formula & space group & functional & result \\
\hline
Zr5Sn3Si & P63/mcm & r2SCAN meta-GGA & shortest Zr–Si bond length 2.67 angstrom; Zr–Zr nearest-neighbor distance 2.94 angstrom; shortest Zr–Sn bond length 3.01 angstrom \\
C7H7N3O6 & No. 2 & r²SCAN+rVV10 & C–C nearest-neighbor distance 1.36 angstrom \\
Pb2(AsF6)(HF2)F2 & No. 2 & r²SCAN+rVV10 & shortest H–F bond length 1.14 angstrom; shortest As–F bond length 1.73 angstrom; shortest Pb–F bond length 2.32 angstrom \\
Cr3C & No. 63 & r2SCAN meta-GGA & shortest Cr–C bond length 2.08 angstrom \\
Ba2CeAlS5 & Cmc21 & r²SCAN+rVV10 & shortest Al–S bond length 2.20 angstrom; shortest Ce–S bond length 2.72 angstrom; shortest Ba–S bond length 3.12 angstrom \\
Y4AgIn3 & No. 123 & r2SCAN meta-GGA & shortest Y–Ag bond length 3.13 angstrom; shortest Y–In bond length 3.25 angstrom \\
MgPd6Au5 & No. 65 & r2SCAN meta-GGA & shortest Mg–Pd bond length 2.73 angstrom; shortest Pd–Au bond length 2.74 angstrom \\
Rb2VCl4 & No. 139 & r²SCAN+U+rVV10 & shortest V–Cl bond length 2.47 angstrom; shortest Rb–Cl bond length 3.23 angstrom \\
SrLa3 & No. 123 & r2SCAN meta-GGA & La–La nearest-neighbor distance 3.67 angstrom; Sr–Sr nearest-neighbor distance 3.82 angstrom \\
Hf3Pd4Bi2Sb2 & No. 121 & r2SCAN meta-GGA & shortest Pd–Sb bond length 2.68 angstrom; shortest Hf–Pd bond length 2.70 angstrom; shortest Pd–Bi bond length 2.82 angstrom \\
Sr2GeSi2 & No. 12 & r2SCAN meta-GGA & Si–Si nearest-neighbor distance 2.32 angstrom; shortest Ge–Si bond length 2.46 angstrom; shortest Sr–Si bond length 3.13 angstrom \\
C4H5O4NS & No. 2 & r²SCAN+rVV10 & shortest H–N bond length 1.05 angstrom; shortest C–H bond length 1.08 angstrom; shortest C–O bond length 1.23 angstrom; C–C nearest-neighbor distance 1.35 angstrom; shortest O–S bond length 1.42 angstrom \\
Rh2ZnSi & Fm-3m & r2SCAN meta-GGA & shortest Rh–Si bond length 2.55 angstrom; shortest Rh–Zn bond length 2.55 angstrom \\
AgSbTe & No. 12 & r²SCAN+rVV10 & shortest Ag–Sb bond length 2.75 angstrom; shortest Ag–Te bond length 2.76 angstrom \\
Li3Pu2Cl8 & No. 2 & r2SCAN meta-GGA & shortest Li–Cl bond length 2.49 angstrom; shortest Pu–Cl bond length 2.74 angstrom \\
CsCdUI6 & No. 149 & r²SCAN+U & shortest Cd–I bond length 3.02 angstrom; shortest U–I bond length 3.16 angstrom; shortest Cs–I bond length 3.88 angstrom \\
SrCa5Ag6 & P2/m & r2SCAN meta-GGA & shortest Ca–Ag bond length 3.14 angstrom; shortest Sr–Ag bond length 3.29 angstrom \\
Y3CuAl5 & No. 189 & r2SCAN meta-GGA & shortest Cu–Al bond length 2.71 angstrom; Al–Al nearest-neighbor distance 2.74 angstrom; shortest Y–Cu bond length 2.86 angstrom \\
PbAl2S4 & No. 66 & r2SCAN meta-GGA & shortest Al–S bond length 2.25 angstrom; shortest Pb–S bond length 3.11 angstrom \\
Mg2TeS4 & No. 43 & r2SCAN meta-GGA & shortest Te–S bond length 2.50 angstrom; shortest Mg–S bond length 2.55 angstrom \\
Rb2Ce2US6 & No. 12 & r²SCAN+rVV10 & shortest U–S bond length 2.71 angstrom; shortest Ce–S bond length 2.85 angstrom; shortest Rb–S bond length 3.36 angstrom \\
Ga7Al & No. 225 & r2SCAN meta-GGA & shortest Ga–Al bond length 2.92 angstrom; Ga–Ga nearest-neighbor distance 2.92 angstrom \\
CuTi3V2(PO4)6 & No. 1 & r²SCAN+U & shortest P–O bond length 1.48 angstrom; shortest Ti–O bond length 1.86 angstrom; shortest Cu–O bond length 1.91 angstrom; shortest V–O bond length 2.11 angstrom \\
KCoAsO4 & No. 148 & r²SCAN+U & shortest As–O bond length 1.67 angstrom; shortest Co–O bond length 2.08 angstrom; shortest K–O bond length 2.63 angstrom \\
V4MnGa & No. 123 & r2SCAN meta-GGA & V–V nearest-neighbor distance 2.59 angstrom; shortest V–Ga bond length 2.62 angstrom; shortest V–Mn bond length 2.66 angstrom \\
Hg4SiS6 & No. 9 & r2SCAN meta-GGA & shortest Si–S bond length 2.11 angstrom; shortest Hg–S bond length 2.52 angstrom \\
MnSeO3 & P21/c & r²SCAN+U & shortest Se–O bond length 1.67 angstrom; shortest Mn–O bond length 2.06 angstrom \\
RbBiCuCl6 & C2 & r²SCAN+U+rVV10 & shortest Cu–Cl bond length 2.29 angstrom; shortest Bi–Cl bond length 2.62 angstrom; shortest Rb–Cl bond length 3.22 angstrom \\
Hf4TlInC2 & P-6m2 & r2SCAN meta-GGA & shortest Hf–C bond length 2.27 angstrom; shortest Hf–In bond length 3.13 angstrom; shortest Hf–Tl bond length 3.14 angstrom \\
MgMnFeO4 & No. 91 & r²SCAN+U & shortest Fe–O bond length 1.89 angstrom; shortest Mn–O bond length 1.93 angstrom; shortest Mg–O bond length 2.03 angstrom \\
Ca2Os2Si2C & No. 12 & r2SCAN meta-GGA & shortest Os–C bond length 1.88 angstrom; shortest Os–Si bond length 2.40 angstrom; shortest Ca–C bond length 2.67 angstrom \\
Rb3MnCl5 & I4/mcm & r²SCAN+U+rVV10 & shortest Mn–Cl bond length 2.35 angstrom; shortest Rb–Cl bond length 3.19 angstrom \\